{"compound": "LiBiO3", "space_group": "R-3c", "system": "(11-20) surface, 8.2 Å film", "method": "r2SCAN", "theoretical energy gap [eV]": 0.4, "measured": "bulk LiBiO3 (Pccn): optical gap 1.7 eV (diffuse reflectance)"}
{"compound": "wurtzite AlP(11-20)", "space_group": "P6_3mc", "system": "5.8 Å thin film", "method": "PBEsol", "conduction band minimum below the vacuum level [eV]": 4.6}
{"compound": "orthorhombic SnGe2C3", "space_group": "Imm2", "method": "HSE06@PBE", "theoretical energy gap [eV]": 2.1}
{"compound": "3R-NbS2", "space_group": "R3m", "system": "sheet, 3 layers", "method": "LDA", "remark": "doubtful: the result may have an error that comes from the set-up or the analysis", "work function [eV]": 6.4}
{"compound": "alpha-Mg", "system": "neutral N interstitial defect, 36 atoms per supercell, pure elements as reference", "method": "PET-MAD-S 1.6 (machine-learned potential)", "ΔEf [eV]": -1.5}
{"compound": "β-Si3N4(0001)", "system": "5.9 Å thin film", "method": "PET-MAD-S 1.6 (machine-learned potential)", "surface energy γ [J/m^2]": 2.9, "measured": "Si3N4 (phase not stated): mean surface energy 1.8 J/m² (clean powder surface)"}
{"compound": "monoclinic Ga5As4Sb(010)", "space_group": "Cm", "system": "8.1 Å thin film", "method": "PBEsol", "E_vac − E_VBM [eV]": 4.9}
{"compound": "orthorhombic AlRu3(010)", "space_group": "Immm", "system": "8.6 Å thin film", "method": "optB88-vdW", "work function [eV]": 5.0}
{"compound": "trigonal Cd2SnSe2Te", "space_group": "P3m1", "method": "PBEsol", "density of states within about 0.4 eV of the Fermi energy [states/eV per atom]": 0.140}
{"compound": "orthorhombic TiHfN(010)", "space_group": "Cmmm", "system": "15.0 Å thin film", "method": "r2SCAN+SOC", "density of states within about 0.2 eV of the Fermi energy [states/eV per atom]": 0.688}
{"compound": "trigonal Al2GaAsSb2", "space_group": "P3m1", "method": "PBE", "remark": "doubtful: the gap is so narrow that the bands may be crossed or inverted", "theoretical energy gap [eV]": 0.1}
{"compound": "ilmenite-type MgGeO3", "system": "Ag-for-Mg substitution, 1 out of 8", "method": "PBE", "net μ_spin per cell [μB]": 1, "maximum site-projected spin moment [μB]": 0.402}
{"compound": "monoclinic Al8InScY2N12", "space_group": "Cm", "method": "PET-OMAD-S (machine-learned potential)", "vt (polycrystal) [km s⁻¹]": 4.368, "elastic Debye temperature θD [K]": 633.8}
{"compound": "orthorhombic PdPtSi2", "space_group": "Pmc2_1", "system": "Au-for-Pt substitution, 1 out of 8", "method": "PBEsol", "density of states within about 0.4 eV of the Fermi energy [states/eV per atom]": 0.270}
{"compound": "cubic IrLiCs2C6N6", "space_group": "Fm-3m", "system": "neutral N antisite on the C site, 32 atoms per supercell, pure elements as reference", "method": "PBEsol", "remark": "doubtful: the cell's symmetry or starting geometry may have kept it from a lower structure", "ΔEf [eV]": 1.6}
{"compound": "Zr2Ge2SeS", "space_group": "P4mm", "system": "neutral Se vacancy, 24-atom cell, from the pure elements", "method": "PET-MAD-S 1.6 (machine-learned potential)", "ΔEf [eV]": 3.3}
{"compound": "CaMnSi", "space_group": "P4/nmm", "system": "(100) surface, 3.9 Å film", "method": "PBEsol", "magnetic moment [μB/atom]": 1.0}
{"compound": "trigonal InSc2N3", "space_group": "P-3m1", "system": "neutral In vacancy, supercell of 48 atoms", "method": "HSE03", "theoretical widest band gap in the vicinity of the Fermi level [eV]": 1.694, "theoretical E_LUMO − E_HOMO [eV]": 0.000, "maximum site-projected spin moment [μB]": 0.118}
{"compound": "rhombohedral Hg2STe", "space_group": "R3m", "system": "Au-for-Hg substitution (next to 3 S and 1 Te), 1 out of 14", "method": "LAK", "density of states within about 0.4 eV of the Fermi energy [states/eV per atom]": 0.149}
{"compound": "rhombohedral NbAgO3", "space_group": "R-3c", "method": "r2SCAN", "theoretical energy gap [eV]": 0.5, "measured": "NbAgO3 (perovskite): band gap 2.7 eV (approximate value)"}
{"compound": "tetragonal Pd2SrAs2", "space_group": "I4/mmm", "system": "Y-for-Sr substitution, 1 out of 5", "method": "PET-OMAD-S (machine-learned potential)", "ΔE_sub [eV]": -0.1}
{"compound": "monoclinic Cd4ZnMgO6", "space_group": "Cm", "method": "SevenNet-0 (machine-learned potential)", "V/N [Å³/atom]": 15}
{"compound": "Ga3AlAs4", "space_group": "I222", "system": "Zn substituting for Al, under +0.5% of biaxial strain in the (100) plane, 1 in 4", "method": "PBEsol", "ΔE_sub [eV]": 0.9}
{"compound": "Al", "system": "(110) slab, ~7 Å thick, outermost Al replaced by In", "method": "PW91", "density of states within about 0.2 eV of the Fermi energy [states/eV per atom]": 0.505}
{"compound": "diamond-cubic Ge(111)", "system": "H-terminated 13.0 Å slab", "method": "LDA", "conduction band minimum below the vacuum level [eV]": 4.1}
{"compound": "tetragonal NiSe", "space_group": "P4/nmm", "system": "2D form, 3-layer", "method": "PBE+D3(BJ)", "density of states within about 0.2 eV of the Fermi energy [states/eV per atom]": 1.232}
{"compound": "ZrHf2S4Te2", "system": "neutral Hf vacancy in a sheet, 36 atoms per supercell, pure elements as reference", "method": "r2SCAN", "ΔEf [eV]": 6.6}
{"compound": "tetragonal NiCo2Si6", "space_group": "I4/mmm", "method": "PBEsol", "heat of formation [eV per atom]": -0.6}
{"compound": "3R-WS2", "space_group": "R3m", "system": "2D form, thickness 1 layer", "method": "LDA+SOC", "conduction band minimum below the vacuum level [eV]": 4.1}
{"compound": "hexagonal In2SeS", "space_group": "P6_3mc", "system": "2D form, 3-layer", "method": "PBE+D3(BJ)", "remark": "doubtful", "E_vac − E_VBM [eV]": 5.5}
{"compound": "tetragonal Co", "space_group": "I4/mmm", "system": "neutral single vacancy, 27-atom simulation cell, +2.4% equibiaxial strain parallel to (001)", "method": "PBE", "density of states within about 0.4 eV of the Fermi energy [states/eV per atom]": 1.157, "DOS spin polarization near EF [%]": -72.84, "net μ_spin per cell [μB]": 44.09, "maximum site-projected spin moment [μB]": 1.823}
{"compound": "monoclinic Mo3WS6Se2", "space_group": "Cm", "system": "neutral S vacancy (site 5 of 6), supercell of 24 atoms", "method": "PBE0", "theoretical widest band gap in the vicinity of the Fermi level [eV]": 1.369, "theoretical E_LUMO − E_HOMO [eV]": 1.369}